Calculated properties

r2SCAN gives TiHfLa₃LiO₉ (P3c1, #158) a density of 6.82 g/cm³, an energy above competing phases of 38 meV/atom and a cohesive energy of 6.87 eV/atom.

r²SCAN+rVV10 gives AuSbTe₃ (P-1, #2) a net magnetic moment of 0.0 μB/atom.

r2SCAN gives Ca₃O₁₂Se₃ (P1, #1) a volume of 16 Å³/atom.

r²SCAN+rVV10 predicts that copper mercury ruthenium selenide (Cu₂HgRuSe₄) (P2₁/c, #14) has a formation energy of -0.1 eV/atom.

r²SCAN+U+rVV10 predicts that Cu₂GeO₄ (I4₁/a, #88) (remark: not an altermagnet) has a spin polarisation of a current along its best direction of 0.00 %, a largest altermagnetic splitting of 0.00 eV and a mean altermagnetic splitting of 0.000 eV.

r2SCAN gives the (101) surface plane of nickel cobalt oxide (Ni₃CoO₄) (R-3m, #166) an ionization energy of 4.2 eV.

r2SCAN predicts that manganese iridium germanide (MnIr₄Ge) (P-3m1, #164) has a volume of 14 Å³/atom.

r2SCAN gives ordered Nb₃Mn₃ZnGe₀.₅Si₁.₅ (P-6, #174) a shear modulus of 93 GPa and a Young's modulus of 230 GPa.